Computed values

We ran HSE06 hybrid DFT on Ge on Al's site next to Ti on Al's site in wurtzite AlN (space group P63mc) (charge -1, spin 1/2, about Cs symmetry, nucleus: Ge with 3 N at 1.96 to 1.98 Å and 1 Ti at 2.62 Å, part of the defect, 2.62 Å from the atom with the most spin) (remark: the isotropic part lacks core polarization) and found that its principal HFCC A(⁷³Ge), smallest in magnitude is 48.2 MHz, its ⁷³Ge A-tensor principal component (second largest in magnitude) is 49.8 MHz and its germanium-73 hyperfine interaction along the principal axis of strongest coupling is 52.4 MHz.
We ran HSE06 hybrid DFT on a substitutional Pt atom (Pt_{Ge}) in Ge-I (at the measured lattice, charge -1, spin 1/2, about Cs symmetry, nucleus: Ge with 4 Ge at 2.44 to 2.45 Å, 4.02 Å from the atom with the most spin, mean of 2 alike) (remark: sensitive to the k-mesh; rough, as it's sensitive to the k-mesh; the isotropic part lacks core polarization) and found that its principal HFCC A(⁷³Ge), smallest in magnitude is -15.3 MHz, its ⁷³Ge A-tensor principal component (second largest in magnitude) is -16.0 MHz and its germanium-73 hyperfine interaction along the principal axis of strongest coupling is -22.6 MHz.
We ran HSE06 hybrid DFT on a vacancy–Sn defect pair (v_{Si}–Sn_{Ge}) in zinc-blende SiGe (an ordered alloy, charge 0, spin 1, about C3v symmetry, nucleus: Ge with 4 Si at 2.40 to 2.44 Å, 4.04 Å from the atom with the most spin, mean of 3 alike) (remark: the ground state is unsure; probably depends on the cell's size; the isotropic part lacks core polarization) and found that its principal HFCC A(⁷³Ge), smallest in magnitude is -1.82 MHz, its ⁷³Ge A-tensor principal component (second largest in magnitude) is -1.90 MHz and its germanium-73 hyperfine interaction along the principal axis of strongest coupling is -3.86 MHz.
When Tc on Ge's site in rutile GeO2 (space group P42/mnm) (charge +1, spin 1, about C2h symmetry, nucleus: Ge with 6 O at 1.85 to 1.91 Å, 2.93 Å from the atom with the most spin, mean of 2 alike) is calculated with HSE06 hybrid DFT (remark: the ground state is unsure; the isotropic part lacks core polarization), the principal HFCC A(⁷³Ge), smallest in magnitude is -15.4 MHz, the ⁷³Ge A-tensor principal component (second largest in magnitude) is -15.4 MHz and the germanium-73 hyperfine interaction along the principal axis of strongest coupling is -16.9 MHz.